Calculated properties

Crystal & Symmetry & System & Method & Result \\
\hline
Pt$_2$GeSi & #26 & - & WC & theoretical band gap 0.00 eV \\
SiGe$_2$N$_4$ & #11 & - & MACE-MPA-0+D3(BJ) (machine-learned potential) & energy of mixing from Ge3N4 and Si3N4 in the P63/m structure 3.212 meV/atom \\
K9Te3H2F & P-3m1 & Sb substituting for Te (site 2 of 2), 1 in 6 & PBE+D3 & net spin moment of the cell 1 μB; largest spin moment on one atom 0.267 μB \\
CaGa$_2$P$_2$ & #194 & - & PET-MAD-S 1.6+D3(BJ) (machine-learned potential) & volume 20.6 Å³/atom \\